We ran r2SCAN meta-GGA on Sn substituting for As in KAs4O6Br (space group P6/mmm) (1 in 12) and found that its computed widest gap near the Fermi level is 2.082 eV and its computed gap between filled and empty levels is 0.808 eV.